Calculated properties

[PBEsol+SOC] C15 Co2Sc, cell parameters taken from UCo2: net magnetization = 0.50 Bohr magnetons per atom
[optB88-vdW] VCo6Ge in P4/mmm: net magnetization = 0.52 Bohr magnetons per atom
[M05-2X] NiPbC2O6 in R-3m, #166: net magnetization = 0.20 Bohr magnetons per atom
[TM] CoRhMnSi in F-43m, #216: net magnetization = 1.25 Bohr magnetons per atom
[DFT (r2SCAN)] NiCoFe2Ge8 in Immm, #71, biaxially strained by -1.6% in the (010) plane: net magnetization = 0.12 Bohr magnetons per atom
[DFT-PBEsol] NiLaO3 in P4/mbm, #127: net magnetization = 0.07 Bohr magnetons per atom
[AM05] Fe2NbBa3S9 in P-3m1, #164, under an applied pressure of 2 GPa: net magnetization = 0.48 Bohr magnetons per atom
[rMS-RPBEl] Cr2GdGe2 in I4/mmm, #139: net magnetization = 1.41 Bohr magnetons per atom
[DFT (LDA)] CrIBr2 in C2, #5, antiferromagnetic order between adjacent (001) planes: net magnetization = 0.00 Bohr magnetons per atom
[DFT-PBEsol] Co4FeSi2 in R-3m, #166: net magnetization = 0.62 Bohr magnetons per atom
[TM] WMnS2Se2 in P-3m1, #164: net magnetization = 0.48 Bohr magnetons per atom
[DFT-PBEsol] Ni7PtCoFe3 in Pmmm, #47, +1% (001) biaxial strain, out-of-plane dimension fixed: net magnetization = 1.27 Bohr magnetons per atom
[OFR2] Cs2MnF4 in I4/mmm: net magnetization = 0.00 Bohr magnetons per atom
[DFT-PBEsol] V4Mo3Co in P4/mmm: net magnetization = 0.13 Bohr magnetons per atom
[hybrid DFT (HSE06)] Bi2Cr2Ra in I4/mmm, #139: net magnetization = 0.00 Bohr magnetons per atom
[DFT (LDA)] CrZr4N5 in R-3m, #166, +3.6% uniaxial deformation along [0001]: net magnetization = 0.20 Bohr magnetons per atom